CePtSi in #109, at 3 GPa by SevenNet-0 (machine-learned potential) → atomic volume 20.4 Å^3/atom
NaLiV2S4 in P-3m1 by TM → atomic volume 15.1 Å^3/atom